MgAg3ZnGa (P21/m), (100) surface, 14.8 Å film / r2SCAN+SOC (remark: doubtful) / DOS near E_F (about ±0.2 eV) 0.351 states/eV per atom
Hf2CaBaO6 (Imm2), O-site N (site 2 of 3), site fraction 1/18 / r2SCAN meta-GGA / calculated max. energy gap near E_F 2.586 eV / calculated gap between the highest occupied and lowest unoccupied levels 1.133 eV